Calculations on a bilayer of α-In2Se3-type Ga2S3 (fourfold side down) on α-In2Se3-type Ga2S3 (fourfold side up) in AcBbA BaAcB stacking (sites lettered from the bottom, anions in capitals) with r2SCAN+rVV10 (remark: not checked against measurements) yield an interlayer distance between facing atomic planes of 3.210 angstrom, an interlayer shear mode (SM) frequency for rigid layers of 15.2 cm-1 and an ω_LBM (rigid layers) of 29.2 cm-1.
Calculations on the gas-phase reaction MoOCl4 + HOSiH2OSiH2OH → MoO(OSiH2OSiH2OH)Cl3 + HCl (second reactant: a molecular model of a pair of neighbouring silanols; surface modeled: silica) with transition-state theory with Eckart tunneling on r2SCAN-D4//ωB97X-D3(BJ) (remark: not checked against measurements; a proton relay through the neighboring OH wasn't searched, and can be far lower) yield a log₁₀ of the rate coefficient in cm³ molecule⁻¹ s⁻¹ at 100 °C in the high-pressure limit of -15.5, a log₁₀ of the rate coefficient in cm³ molecule⁻¹ s⁻¹ at 200 °C in the high-pressure limit of -15.6, a log₁₀ of the rate coefficient in cm³ molecule⁻¹ s⁻¹ at 300 °C in the high-pressure limit of -15.7 and a log₁₀ of the rate coefficient in cm³ molecule⁻¹ s⁻¹ at 400 °C in the high-pressure limit of -15.7.
With PBE0-D3(BJ) on r2SCAN+rVV10 geometries, we obtain for one N2 molecule in hydrogenated amorphous silicon carbon nitride (SiCN:H) with 21 at.% H (model composition Si46N32C26H28) (at one cell's lowest site, centred 2.18 Å from the nearest atom of the undisturbed glass, closest contact N to H 2.21 Å) (remark: not checked against measurements; the glass is a bond-switching model; for the intact gas, which may also react with the glass) an E(host + dissolved gas) − E(host) − E(free gas) of 0.16 eV.
With RPBE on rescaled r2SCAN geometries, we obtain for a freestanding 0.66-nm-thick (111)-oriented thin film of Rh [Fm-3m] (3 atomic layers, with 8 O atoms/nm² adsorbed in an ordered layer on the top face, 300 K, current along [10-1]) (remark: not checked against measurements; functionals differ widely on its moments) a Sharvin conductance per unit width with E_F shifted by -0.2 eV of 13.3 G₀/nm, a Sharvin conductance per unit width with E_F shifted by -0.1 eV of 13.0 G₀/nm, a Sharvin conductance per unit width with E_F shifted by +0.1 eV of 11.8 G₀/nm and a Sharvin conductance per unit width with E_F shifted by +0.2 eV of 11.7 G₀/nm.
Calculations on molecular O2 at an interstitial site in a-Ga-Zn-O (Ga:Zn atomic ratio 1:2) (charge -1, as a superoxide ion, with O bonded to Zn at 2.28 Å, and O bonded to Zn at 2.01 Å, Ga at 2.29 Å) with r²SCAN (remark: a learned potential made the glass) yield a bond length d(O-O) of 1.332 angstrom, an ω_max of the defect (harmonic, host fixed) of 1141 cm-1 and an average Bader charge of those O atoms of -0.40 e.
With B2GP-PLYP-D3(BJ)//ωB97X-D3(BJ), we obtain for the gas-phase dissociative ionization e⁻ + AlCl3(NCMe) → AlCl2(NCMe)⁺ + Cl + 2 e⁻ (NCMe: acetonitrile) (remark: not checked against measurements) a thermodynamic energy threshold E_thr at 0 K of 10.95 eV.
With transition-state theory on rev-vdW-DF2//r2SCAN+rVV10 (no better than guessing on published processes), we obtain for the initial uptake of HfCl4 with no inhibitor on bare Cu(111) vs. methylated a-SiO2 as a SiOCH model (2.8 nm⁻² Si-CH3, 1.4 nm⁻² OH) (precursor at 10 Pa) (remark: this method missed its lab check on sticking probabilities; first steps on ideal surfaces, not a film's selectivity; one patch of a glass that a learned potential made; the limits are for a further step that takes 1 s or no time; the slab may have a lower form; this approach missed its lab check on selectivity) a lower bound on log10(r_uptake on Cu(111) / r_uptake on SiOCH) at 150 °C of -7.3, a lower bound on log10(r_uptake on Cu(111) / r_uptake on SiOCH) at 250 °C of -8.1, a lower bound on log10(r_uptake on Cu(111) / r_uptake on SiOCH) at 350 °C of -8.7, an upper limit of the common logarithm of the uptake rate on Cu(111) divided by that on SiOCH, 150 °C of 1.5, an upper limit of the common logarithm of the uptake rate on Cu(111) divided by that on SiOCH, 250 °C of 2.0 and an upper limit of the common logarithm of the uptake rate on Cu(111) divided by that on SiOCH, 350 °C of 2.3.
Calculations on a Si atom (bonded to 3 O at 1.63 to 1.64 Å and 1 Si at 2.38 Å; 1.4 Å from the defect's centre; 5.4 Å into the amorphous SiO2 from the interface) at an O vacancy (charge 0; 4.7 Å into the amorphous SiO2 from the interface) in a stack of SiO2 on (110)-oriented Si0.75Ge0.25 strained to match the silicon lattice with HSE06 ΔSCF (remark: atoms' shifts narrowly missed their lab check; one small model of the interface; the frozen core made Si's shifts 12% too large in test molecules; includes this model's interface dipole) yield a Si 2p core-level shift (CLS) from the mean binding energy inside the Si0.75Ge0.25 in the absence of the defect of 3.15 eV.
With r2SCAN+rVV10, we obtain for the reaction [C2H5S2]* + MoO2Cl2 → Cl* + [C2H5S2]MoO2Cl at a full inhibitor layer of 1,2-ethanedithiol (bound by ethanedithiol + OH* → C2H5S2* + H2O; 2.7 per nm²), less one molecule per cell, on non-crystalline Al2O3 with 7.2 surface OH groups per square nanometer (1.11 nm² cell) (remark: one patch of a glass that a learned potential made; the slab has a lower form) a Bader net atomic charge of the reacting Al at the saddle point of 2.56 e, a Bader net atomic charge of the reacting S at the saddle point of -0.52 e, a Bader net atomic charge of the reacting Mo at the saddle point of 2.41 e and a Bader net atomic charge of the reacting Cl at the saddle point of -0.69 e.
Calculations on the gas-phase dissociation GaH2(NEtMe)⁺ → GaH(NEtMe) + H⁺ with ωB97M-V//ωB97X-D3(BJ) (remark: not checked against measurements) yield an energy of dissociation at 0 K of 9.16 eV.
Calculations on Yb-doped polar orthorhombic ZrO2 (Pca2₁) with Yb on 6.25% of cation sites and charge-compensating vacancies on 1.56% of O sites (stress-free, one quasi-random Zr30Yb2O63 cell) with PBEsol (remark: not checked against measurements) yield a lattice parameter a of 5.262 angstrom, a cell length b of 5.063 angstrom and a lattice constant c of 5.095 angstrom.
With rev-vdW-DF2 on r2SCAN+rVV10 geometries, we obtain for single Re atom on freestanding monolayer h-BN with a tetravacancy (one B and its three nearest neighbours missing) (remark: the same calculation in r2SCAN+rVV10 missed its lab check; the path didn't fully converge) an energy at the through-sheet saddle point with respect to an adatom on the defect-free sheet of -3.11 eV.